We ran MS-B86bl on Hf2ZrSe2Te4 in P3m1 and found that its density of states within about 0.4 eV of the Fermi level is 0.206 states/eV per atom.
When HfCo6As4 (hafnium cobalt arsenide) in P-6m2 is calculated with r²SCAN, the density of states within about 0.4 eV of the Fermi level is 0.722 states/eV per atom.